DFT results

cubic Y₂O₃ (Ia3̄), oxygen-vacancy-assisted migration of oxygen-site carbon, path: the lowest for long-range travel, charge 0 by DFT (PBEsol) (remark: not checked against measurements) → diffusion energy barrier 2.45 eV
sinoite (Si₂N₂O), Hᵢ–Hᵢ pair, charge +1, spin 1/2, about C1 symmetry, nucleus: Si with 1 O at 1.61 Å and 3 N at 1.70 to 1.82 Å, 3.35 Å from the atom with the most spin by HSE06 hybrid DFT (remark: this charge is never the stable one; the isotropic part lacks core polarization) → ²⁹Si isotropic hf coupling (Axx + Ayy + Azz)/3 2.06 MHz, ²⁹Si anisotropic hyperfine parameter b (with A∥ = a + 2b) -0.36 MHz